Computed values

Q: What does transition-state theory on rev-vdW-DF2//r2SCAN+rVV10 give for the reaction [C4H11O3Si]* + Ru(tmm)(CO)3 → [C4H11O3Si]Ru(tmm)(CO)2* + CO (Ru(tmm)(CO)3 = tricarbonyl(trimethylenemethane)ruthenium) at a full inhibitor layer of butyltrihydroxysilane (bound by Si(nBu)(OH)3 → SiC4H11O3* + H*; 2.8 per nm²) on methylated amorphous SiO2 (a model of SiOCH), with 2.8 Si-CH3 and 1.4 OH per nm² (1.45 nm² cell, gas at 10 Pa) (remark: not checked against measurements; one patch of a glass that a learned potential made; the slab may have a lower form; with estimated vibrations)?
A: The Arrhenius activation energy of desorption of the gaseous product (250 °C) is 0.11 eV and the log10 of the rate constant of desorption of the gaseous product in s⁻¹ (250 °C) is 13.0.

Task: estimate the LAK on r2SCAN geometries result for an O atom (bonded to 1 In, 1 Ga and 2 Zn at 1.84 to 2.57 Å) in low-density amorphous InGaZnO4 (5.24 g/cm³) (defect-free, quenched sample 1) (remark: such values missed their lab check; a learned potential made the glass).
Answer: quadrupole coupling C_Q of ¹⁷O 2.20 MHz